GaAl7N8 in Cm, Ni on Ga's site, an ordered alloy by DD-RSH-CAM → distance from the Ni atom to its nearest neighbour, N (charge +1) 1.88 Å, displacement of the Ni atom from the lattice site (charge +1) 0.10 Å, distance from the Ni atom to its nearest neighbour, N (charge 0) 1.92 Å, displacement of the Ni atom from the lattice site (charge 0) 0.01 Å, distance from the Ni atom to its nearest neighbour, N (charge -1) 2.02 Å, displacement of the Ni atom from the lattice site (charge -1) 0.03 Å
N5Ta3 in Cmcm, Ni_Ta, on the 8f site with 6 N neighbours at a mean 2.09 Å by DD-RSH-CAM → distance from the Ni atom to its nearest neighbour, N (charge -1) 2.03 Å, displacement of the Ni atom from the lattice site (charge -1) 0.09 Å, distance from the Ni atom to its nearest neighbour, N (charge -2) 2.03 Å, displacement of the Ni atom from the lattice site (charge -2) 0.07 Å, distance from the Ni atom to its nearest neighbour, N (charge -3) 2.04 Å, displacement of the Ni atom from the lattice site (charge -3) 0.01 Å
InAl7N8 in Cm, interstitial Ni, an ordered alloy by DD-RSH-CAM → distance from the Ni atom to its nearest neighbour, N (charge +2) 2.02 Å, distance from the Ni atom to its nearest neighbour, N (charge +1) 1.89 Å, distance from the Ni atom to its nearest neighbour, N (charge 0) 1.95 Å